DFT results

1. H/Si(001)-(2×1) with ε∥ = −3.0%, reaction SiCl2(g) + H* → SiHCl2* (insertion in a surface bond) at a surface Si atom, 2.22 nm² slab cell: HSE06-D3(BJ)//r²SCAN+rVV10 (remark: not checked against measurements) adsorption energy of the reactant before it reacts (negative values mean binding) -0.86 eV, energy of reaction, from isolated reactants to product -2.15 eV
2. α-cristobalite SiO2(101) surface with a single-silanol density of 4.9 nm⁻², reaction O-H* + MoOCl4 → O-MoOCl3* + HCl (first ligand exchange), 1.63 nm² slab cell: HSE06-D3(BJ)//r²SCAN+rVV10 (remark: not checked against measurements) adsorption energy of the reactant before it reacts (negative values mean binding) -1.00 eV, net reaction energy including product desorption, from separated reactants to separated products -0.24 eV, reaction energy at the most stable site found, from separated reactants to separated products -0.47 eV, reaction energy to the adsorbed product state, referenced to the separated reactants, before desorption -0.90 eV, ΔE_des of the gaseous product 0.66 eV